Crystal; Symmetry; Case; Functional; Remark; Result
Ti2PtNiAl2; P-6m2, No. 187; Ti_Pt⁰, 36-atom cell; r2SCAN+SOC; -; density of states within about 0.4 eV of the Fermi level 0.730 states/eV per atom
BaAuIn3; I4mm, No. 107; Au_In⁰ (5-fold site), 25-atom cell; PBEsol; -; density of states within about 0.4 eV of the Fermi level 0.456 states/eV per atom
SrPdP; P63/mmc, No. 194; (11-20) facet, 10.2 Å film; PBEsol; -; work function 3.66 eV
AgCu2AsS4; Pmn21; -; HSE06; -; "onset of strong absorption (10 per μm) 2.384 eV; reflectance at 589 nm 24.23 %; refractive index at 589 nm 2.924; extinction coefficient at 589 nm 0.197; refractive index at 193 nm 2.256; extinction coefficient at 193 nm 1.125"
InBiTe2; R-3m, No. 166; (11-20) facet, 9.0 Å film; vdW-DF-cx; -; electron affinity 4.01 eV
MnNiS4; C2/m, No. 12; freestanding sheet, 1 layer; r2SCAN+rVV10; -; largest spin moment on one atom 3.021 μB
Zr3GeO8; I-42m, No. 121; Se_Ge, 1 in 4; HSE06; -; "lattice constant a 5.034 Å; lattice constant c 10.46 Å; mean distance from the doped site to its 4 nearest neighbours 1.898 Å; change in volume per atom 1.337 %"
Mg2Zn3SSe4; R3m, No. 160; (11-20) facet, 4.0 Å film; HISS; -; electron affinity 3.07 eV
Ba3Sc2Bi4; C2/m, No. 12; -; PBEsol; -; volume 37.3 Å³/atom
Zr6PdSe2; -; (10-10)-oriented film, about 13 Å thick (on the ordered crystal's own axes), with Hf for the outermost Zr; PBEsol; -; density of states within about 0.2 eV of the Fermi level 0.941 states/eV per atom
Ba2Au5As3; P-4m2, No. 115; Au_Ba⁰, 30-atom cell; HSEsol; -; density of states within about 0.4 eV of the Fermi level 0.228 states/eV per atom
ilmenite-type ZnSnO3; R-3; Sc substituting for Zn, 1 in 8; r2SCAN; -; substitution energy -4.18 eV
Sr2RuPt3Ge4; P-4m2; -; r2SCAN+rVV10; -; density of states within about 0.4 eV of the Fermi level 0.399 states/eV per atom
Ta2MoMn; P4/mmm, No. 123; (110) facet, 4.4 Å film; HSE06; -; computed band gap 0.00 eV
D019 WIr3; -; Fe_Ir, 1 in 18; r2SCAN; -; substitution energy 0.42 eV
VNbCSn; P-6m2, No. 187; v_V⁰, 32-atom cell, from the pure elements; rev-vdW-DF2; doubtful: it includes the strain energy of another functional's geometry; defect formation energy 2.45 eV